HSE predicts that the (101) surface of TiRh5Ga4 (P4/mmm) (11.5 Å film) has a density of states within about 0.2 eV of the Fermi energy of 0.338 states/eV per atom.
HSE predicts that the (10-10) ScPd2Ga surface (P63/mmc) (3.7-Å-thick slab) has a density of states within about 0.2 eV of the Fermi energy of 0.519 states/eV per atom.
HISS predicts that the (110) LaNiAu2 surface (Cmcm) (11.5-Å-thick slab) has a density of states within about 0.2 eV of the Fermi energy of 0.402 states/eV per atom.
r²SCAN gives the (100) WRh surface (Pmma) (8.8-Å-thick slab) a density of states within about 0.2 eV of the Fermi energy of 0.799 states/eV per atom.
GGA-PBEsol predicts that a (0001)-oriented film of Ti3W4 (~13 Å slab cut parallel to the {111} planes of the cubic parent structure) has a density of states within about 0.2 eV of the Fermi energy of 0.964 states/eV per atom.
r²SCAN+SOC predicts that the (11-20) surface of SrAg2Zn (R-3m) (4.5 Å film) has a density of states within about 0.2 eV of the Fermi energy of 0.278 states/eV per atom.
HSE predicts that the (100) surface of PtCu3 (I4/mmm) (9.3 Å film) (remark: doubtful) has a density of states within about 0.2 eV of the Fermi energy of 0.181 states/eV per atom.
GGA-PBEsol gives the (001) Pd4Te surface (P-421c) (11.5-Å-thick slab) a density of states within about 0.2 eV of the Fermi energy of 0.671 states/eV per atom.
WC predicts that the (110) TiWB2 surface (Amm2) (5.5-Å-thick slab) has a density of states within about 0.2 eV of the Fermi energy of 0.542 states/eV per atom.
r²SCAN predicts that LaIrSb (P-62m) has a density of states within about 0.2 eV of the Fermi energy of 0.567 states/eV per atom, an isotropic shear modulus μ (Hill approximation) of 32.81 GPa, an E_VRH of 89.57 GPa, an elastic tensor component C11 of 143.1 GPa, an elastic tensor component C12 of 98.56 GPa and an elastic tensor component C13 of 88.67 GPa.
GGA-PBEsol predicts that the (010) Ca3Pt4Si2 surface (C2/m) (6.4-Å-thick slab) has a density of states within about 0.2 eV of the Fermi energy of 0.505 states/eV per atom.
GGA-PBEsol predicts that the (0001) La2Pd6Al surface (R-3m) (11.6-Å-thick slab) has a density of states within about 0.2 eV of the Fermi energy of 0.341 states/eV per atom.
r²SCAN+D3(BJ)-ATM gives the (001) Ba2CuO4 surface (I4/mmm) (12.8-Å-thick slab) a density of states within about 0.2 eV of the Fermi energy of 0.519 states/eV per atom.
GGA-PBEsol gives a (11-20)-oriented film of RbTeF6 (thickness ≈ 8 Å, indices referred to the ordered cell, Br substituted for the outermost F) a density of states within about 0.2 eV of the Fermi energy of 0.150 states/eV per atom.
GGA-PBEsol predicts that a (10-10) film of Zr6PdSe2 (about 13 Å thick (on the ordered crystal's own axes)) has a density of states within about 0.2 eV of the Fermi energy of 1.006 states/eV per atom.
r²SCAN predicts that a (100)-oriented film of Pd2Au3In2 (thickness ≈ 9 Å, indices referred to the ordered cell) (remark: doubtful) has a density of states within about 0.2 eV of the Fermi energy of 0.390 states/eV per atom.